Computed values

anatase titania, biaxial ε_∥ = +1.5%, (001) plane
functional: GGA-PBE
static k value: 117.6
experimental value: unstrained TiO2 (anatase, I41/amd): static permittivity 31 (298 K, at 1 MHz)

WSO6 (P4mm)
functional: GGA-PBE
ΔH_f: -1.27 eV atom⁻¹

PbAl2ZrO6 (Imm2), (010)-plane biaxial strain: -4.5%, cell clamped out of plane
functional: PBE+rVV10L
computed min. direct gap: 3.053 eV

TaWCo6 (P-6m2), biaxial ε_∥ = +2%, (10-10) plane
functional: EAM (force field)
volume: 12.3 Å³/atom